SiO2-covered Si(111), Si atom (bonded to 4 Si at 2.31 to 2.54 Å; 2.5 Å from the defect's centre; 1.6 Å into the Si from the interface) at interstitial H (charge -1; 0.6 Å into the amorphous SiO2 from the interface) in a stack / HSE06 ΔSCF (remark: atoms' shifts narrowly missed their lab check; one small model of the interface; the frozen core made Si's shifts 12% too large in test molecules) / Si 2p CLS vs. the average BE inside defect-free Si -1.33 eV